First-principles data

Hf5Fe4Al [P4/mmm], (101) surface, 12.2 Å film / DFT (r2SCAN) (remark: doubtful) / near-EF spin polarization: 2.58 %
Ga2CrSb2 [Ibam], (010) surface, 11.7 Å slab / TASK (remark: doubtful) / near-EF spin polarization: 42.03 %
MgCe2Si2 [P4/mbm], neutral Si-on-Mg antisite, 30-atom cell / DFT (PBEsol) (remark: doubtful: the average over energy may be far from the value at the Fermi level itself, and can even change the other way) / near-EF spin polarization: 46.48 %
PbTl2CuN6O12 [Fmmm], neutral Cu-on-Tl antisite, calculated in a cell of 44 atoms / TM (remark: doubtful: the average over energy may be far from the value at the Fermi level itself, and can even change the other way) / near-EF spin polarization: -46.36 %